Calculated properties

With RPBE on r2SCAN geometries, we obtain for Ir diffusion via vacancies in hafnium diboride (space group P6/mmm) (Hf-site substitutional–vacancy pair, vacancy also on the Hf site) (remark: the same calculation in r2SCAN missed its lab check; may not be converged with the cell's size) an activation energy of diffusion at a fixed vacancy concentration of 4.27 eV.

With optB86b-vdW on r2SCAN geometries, we obtain for Au diffusion via vacancies in ditungsten carbide (space group P-31m) (W-site substitutional–vacancy pair, vacancy also on the W site) (remark: the same calculation in r2SCAN missed its lab check) an activation energy of diffusion at a fixed vacancy concentration of 2.59 eV.